Simulation summary

Within r2SCAN ΔSCF on r2SCAN+rVV10 geometries, a surface Ru atom (bonded to H and 9 Ru; level with the adsorbate-free surface's top heavy atom; one of 2 alike) beside the adsorbed product of the step BH3 → BH2* + H* on bare Ru(0001) (coverage 0.99 per nm²) (remark: its lab check passed, but had no case like this; the product may have lower forms) is found to have a core-level Ru 3d5/2 binding energy (from the Fermi level, calibrated to one measured line) of 279.70 eV, a core-level Ru 3d5/2 binding-energy shift (relative to the substrate's own line) of -0.29 eV, an initial-state part of the Ru 3d5/2 shift (relative to the substrate's own line) of -0.23 eV and a final-state (screening) part of the Ru 3d5/2 shift (relative to the substrate's own line) of -0.06 eV.